DFT results

[r2SCAN+rVV10] free-standing (101) slab of polar orthorhombic (Pca21) HfO2 with 16 cation layers, polar axis c, bare, faces named by its polarization as cut (remark: not checked against measurements; the film left that phase as it relaxed, and what it became depends on the search; the phase may yet survive in DFT; a lower form may have been missed; the k-mesh can miss a band edge): IE (positive polar face) = 5.47 eV, IP (P⁻ surface) = 5.79 eV, χ (P⁺ surface) = 2.17 eV, electron affinity (negative polarization face) = 2.49 eV, computed energy gap (counting any surface states) = 3.30 eV
[one-shot HSE06 on r2SCAN+rVV10 orbitals and geometries] free-standing (110) slab of tetragonal (P42/nmc) ZrO2 with 6 cation layers, indexed on a 3.6 × 3.6 × 5.2 Å cell, with 1 × (3 O replaced by 2 N) on each face per 26 Å² cell (remark: not checked against measurements; it may have no barrier to the lower form; only metastable; the k-mesh can miss a band edge): ionization energy of the surface with the higher vacuum level = 7.35 eV, ionization potential (IP) at the face with the lower vacuum level = 5.63 eV, electron affinity (E_vac − E_C), higher-E_vac face = 4.06 eV, electron affinity E_ea of the termination with the lower vacuum energy = 2.34 eV, computed energy gap (counting any surface states) = 3.29 eV
[one-shot HSE06 on r2SCAN+rVV10 orbitals and geometries] a free-standing (110) film of 8 cation layers cut from polar orthorhombic (Pca21) Hf0.5Zr0.5O2, polar axis c, Hf and Zr in alternate planes, with 4 H2O taken up on each face per 37 Å² cell (remark: this method missed its lab check; some molecules are loosely bound and turn easily; sensitive to the arrangement of H; the k-mesh can miss a band edge): ionisation energy from the bulk band edge (mean of both faces) = 7.54 eV